Computed values

La2Cu2S5 [P42/m] by HSE06 => density of states within about 0.4 eV of the Fermi level 0.263 states/eV per atom
Ti₂SeS [P-3m1] by r²SCAN => density of states within about 0.4 eV of the Fermi level 0.662 states/eV per atom